First-principles data

Q: What does HSE06-D3(BJ)//r²SCAN+rVV10 give for a neutral Si atom on Ga's site in clean GaAs(110), strained by +3.0% in its plane (1.44 nm² cell) (remark: r2SCAN+rVV10 missed its lab check; includes a rearrangement of the surface; its electronic state is in doubt)?
A: The E_seg (layer 6 → layer 3), negative if favorable is -0.31 eV.